Calculated properties

## diamond (carbon), substitutional yttrium dopant, spin magnetic moments of 1 and 0 μB in charge states +2 and +1, respectively
HISS + one-dimensional multiphonon theory with HSE06 coupling results
remark: may be a broken-symmetry spin state; the spin is unsure; from an extrapolated curve; depends on where the coupling is taken; such values missed their lab check badly, and real capture can be far faster
direct multiphonon capture cross-section at 300 K (hole capture at charge +1): 4.2e-18 cm²

## 2H-aluminum nitride, molybdenum substituting for aluminum, spin state with total moment 3 μB for defect charge 0 and 4 μB for defect charge -1, metastable form of the defect at charge 0
r2SCAN meta-GGA results
mass-weighted displacement ΔQ between the charge states (0/-1): 2.46 amu^½ Å
largest displacement of an atom between the charge states (0/-1): 0.22 Å

## Ge (Fd-3m) with Mn on 1.56% of the Ge sites (6.8×10²⁰ cm⁻³), periodic array of neutral dopants, at the undoped r2SCAN lattice, no spin-orbit coupling, conduction band edge taken at L
TASK on r2SCAN geometries results
remark: not checked against measurements; its carriers are neither clearly free nor bound; the valence band edge is ill-defined
shift on doping of the lowest level into which the valence band edge splits (majority spin): -0.620 eV
spectral weight of the lowest level into which the valence band edge splits (majority spin): 27 %
shift on doping of the second-lowest level into which the valence band edge splits (majority spin): 0.430 eV
spectral weight of the second-lowest level into which the valence band edge splits (majority spin): 71 %

## glassy InGaZnO4, O atom (neighbours Ga at 1.86 Å (which has 3 O), Ga at 1.88 Å (5 O), Zn at 1.92 Å (5 O); 2.76 Å from the defect) at an O vacancy holding one H (charge -1; as H on metal; the missing O was bonded to 1 In, 2 Ga and 1 Zn; nearest metals Ga at 1.5 Å, Zn at 1.7 Å, In at 2.4 Å, Ga at 2.5 Å and Ga at 2.9 Å)
LAK ΔSCF on r2SCAN geometries results
remark: not checked against measurements; a learned potential made the glass; it may ionize in a larger cell; metals trap two of the electrons, and in HSE06 such forms are almost never as stable as charge +1; without the cell's charged background, about 0.2 eV higher per unit of positive charge
core-level O 1s binding-energy shift (relative to its element's mean in the defect-free film): -0.20 eV